Computed values

Crystal; Space group; System; Theory; Remark; Result
(001) ScAlO3 surface; No. 12; film 5.8 angstroms in thickness; PBE; -; calculated minimum direct energy gap 3.408 eV
zircon-type BiVO4; -; -; HSE06; -; calculated minimum direct energy gap 3.678 eV
(010) ordered Zr0.5Ti0.5O2 surface; No. 18; film 10.3 angstroms in thickness; rigid-ion Morse (force field); -; surface energy γ 1.93 J/m2
ordered Cd0.5Hg0.25Zn0.25Te; No. 82; neutral Hg antisite on the Cd site (site 1 of 2), 40 atoms per supercell; PBE+D3(BJ); -; "calculated largest gap near E_F 0.284 eV; calculated gap between the highest occupied and lowest unoccupied levels 0.284 eV"
(010) ordered Mg0.4Cd0.6Se0.2Te0.8 surface; No. 8; film 9.2 angstroms in thickness; PBE; -; surface energy γ 0.25 J/m2
TlIn; R-3m; (11-20) surface, 7.0 Å film; PBE; -; N(E) within ~0.2 eV of E_F 0.510 states/eV per atom
TiPtS2Se2; P-3m1; Sc substituting for Ti, 1 in 4; rev-vdW-DF2; -; "length of lattice vector a 3.626 angstrom; lattice constant c 10.72 angstrom; average distance from the dopant site to its 6 nearest neighbors 2.570 angstrom; relative variation of the volume per atom 0.165 %"
(11-20) Cr2CO surface; No. 187; film 8.2 angstroms in thickness; revPBE; doubtful; N(E) within ~0.2 eV of E_F 0.820 states/eV per atom
RbKSn2O3; No. 166; -; PBEsol; -; mean atomic volume 22.0 Å3/atom
fcc Al; -; -; AM05; -; N(E) within ~0.4 eV of E_F 0.413 states/eV per atom
(11-20) ordered Cd0.5Zn0.5Te surface; No. 160; film 9.0 angstroms in thickness; PBE; -; ionization potential (IP) 5.29 eV
YPdAl; P31m; Co substituting for Pd (9-fold site), 1 in 9; PBE; -; N(E) within ~0.4 eV of E_F 0.684 states/eV per atom
Pd2AgSn2; No. 156; -; PET-OMat-S (machine-learned potential); -; mean atomic volume 20.1 Å3/atom
(110) zinc blende CdS surface; -; film 12.5 angstroms in thickness; PBE; -; surface energy γ 0.35 J/m2
TiRhCoAl; P4mm; (110) surface, 6.4 Å film; PET-OMAD-S (machine-learned potential); -; surface energy γ 1.85 J/m2
GeBi2Te4; -; S substituting for Te (next to 3 Bi) in a sheet, 1 in 16; PET-OMat-S (machine-learned potential); -; energy of substitution -0.11 eV